Ta3W2Fe (P4/mmm), Os atom occupying a Fe lattice site, 1 out of 4 by DFT (r2SCAN) => near-Fermi-level density of states (DOS, window half-width ≈ 0.4 eV) 0.625 states/eV per atom, spin polarisation of the electronic states near the Fermi level 19.56 %, net spin magnetic moment per cell 2.753 Bohr magnetons, maximum site-projected spin moment 1.865 Bohr magnetons
In5Ga3Te4Se4 (Cm) by PET-MAD-S 1.6+D3(BJ) (machine-learned potential) => volume 29.4 Å3/atom